DFT results

According to r2SCAN, CaAs2 (space group Cmcm) has a nearest-neighbour spacing d(As–As) of 2.52 Å and a NN Ca–As separation of 3.03 Å. At the r2SCAN level, Ga4B6O15 (space group R3) shows an elastic shear modulus of 59.0 GPa, a tensile modulus of 147 GPa, a ν of 0.25, a ρ of 3.64 g/cc, a bulk modulus under hydrostatic loading of 87.4 GPa and a universal anisotropy index A^U of 1.4. At the r2SCAN level, KMgH3 (space group Pm-3m) shows a bulk modulus K of 38 GPa. According to r2SCAN, YMg2Cu2 (space group I4/mmm) has an average Bader volume per Y atom of 17.6 Å3, an average Bader volume per Mg atom of 7.9 Å3 and an average Bader volume per Cu atom of 32.0 Å3. At the HSE06 level, TiPN3 (space group C2/c) shows a calculated E_g^dir of 2.10 eV and a calculated E_g (with SOC) of 1.66 eV. At the r2SCAN+rVV10 level, CsCdNpS3 (space group Cmcm) shows a magnetic moment per atom of 0.0 Bohr magnetons per atom. According to r2SCAN+rVV10, FePtSe4 (space group C2/m) has a magnetic moment per atom of 0.0 Bohr magnetons per atom. According to r2SCAN, LiPuO4 (space group P2_1/c) has a magnetic moment per atom of 0.0 Bohr magnetons per atom. According to r2SCAN+rVV10 shifted to the HSE06 gap, CsCuInCl6 (space group C2) has a direct absorption edge (α = 1 μm⁻¹) of 3.18 eV, a calculated optical absorption onset relative to E_g of 0.25 eV, a direct absorption edge (α = 10 μm⁻¹) of 4.08 eV, a direct-transition absorption coefficient α(589 nm) of 0.00 per μm and an ideal PCE at 0.5 μm absorber thickness (direct transitions only) of 1.0 %. At the r2SCAN+rVV10 level, La6GaSb2 (space group P-62m) (remark: metallic, and in good metals electrons carry most of the heat) shows a B/G of 1.94, a longitudinal acoustic velocity of 3.59 km/s, a shear-wave speed c_s of 1.98 km/s, a mean sound velocity v_m of 2.21 km/s, a Debye temperature (Θ_D) of 205 K and a minimum lattice thermal conductivity κ_min of 0.41 W/(m·K). According to r2SCAN, La2MnC2 (space group C2/m) (remark: metallic, and in good metals electrons carry most of the heat) has a B/G of 2.12, a longitudinal acoustic velocity of 4.43 km/s, a shear-wave speed c_s of 2.38 km/s, a mean sound velocity v_m of 2.66 km/s, a Debye temperature (Θ_D) of 301 K and a minimum lattice thermal conductivity κ_min of 0.74 W/(m·K). At the r2SCAN level, Hf6InSb2 (space group P-62m) shows a plasma energy of 2.26 eV, a root mean square (RMS) electron velocity on the Fermi surface of 3.90 ×10⁵ m/s, a ρλ of 39.1 ×10⁻¹⁶ Ω m², a minimum plasma energy ħω_p of 1.49 eV, an ω_p,max of 3.31 eV and a product of resistivity and electron mean free path along the most favourable axis of 18.6 ×10⁻¹⁶ Ω m².